Crystal; Theory; VBO (film − the substrate) [eV]; CBO (film − the substrate) [eV]
orthorhombic LaCrO₃(001) covered by cubic ZnS(110); r2SCAN+rVV10 with HSE06 band edges; 0.717; -0.286
cubic CsBr(110) covered by cubic NaBr(100); r2SCAN+rVV10 with HSE06 band edges; 0.113; -0.115
tetragonal Ba₂CaWO₆(001) covered by tetragonal SnF₄(001); r2SCAN+rVV10 with HSE06 band edges; -3.96; -2.66
F-43m BP(110) on Fd-3m CoAl2O4(110); r2SCAN+rVV10 with HSE06 band edges; 1.40; -1.74